Computed values

crystal & symmetry & method & result \\
\hline
HfCoAs & Pnma & r2SCAN meta-GGA & electrons per atom (filled shells, As 4p) 3.7; band centre from the Fermi level (filled shells, As 4p) -5.20 eV \\
C$_{26}$H$_{37}$ClO$_{6}$SSi & P1 & r2SCAN+rVV10 & electrons per atom (filled shells, H 1s) 0.7; band centre from the valence band top (filled shells, H 1s) -5.03 eV; electrons per atom (filled shells, Si 3p) 1.5; band centre from the valence band top (filled shells, Si 3p) -3.37 eV; electrons per atom (filled shells, C 2p) 2.9; band centre from the valence band top (filled shells, C 2p) -4.74 eV \\
ZrNi$_{3}$Zn$_{9}$ & C2/m & r2SCAN meta-GGA & electrons per atom (filled shells, Zr 4d) 3.6; band centre from the Fermi level (filled shells, Zr 4d) -2.01 eV; electrons per atom (filled shells, Ni 3d) 9.0; band centre from the Fermi level (filled shells, Ni 3d) -1.87 eV; electrons per atom (filled shells, Zn 3d) 10; band centre from the Fermi level (filled shells, Zn 3d) -7.53 eV \\
InCrF$_{3}$ & C2/m & r2SCAN+U+rVV10 & electrons per atom (filled shells, F 2p) 5.6; band centre from the valence band top (filled shells, F 2p) -6.00 eV \\